Computed values

We ran r²SCAN on a regular Si-Si bond with added H and OH near the interface of SiO2 on Si(001) (model 3) (z = 1.6 Å into Si, with z = 0 at interface 1) (remark: one site in one model; a lower structure may be missing; its rebonding leaves an atom further out short of a bond; its depth differs with its charge; not checked against measurements) and found that its binding energy (positive if bound) relative to a free H atom and a free OH radical (charge +1 before and after) is 6.28 eV.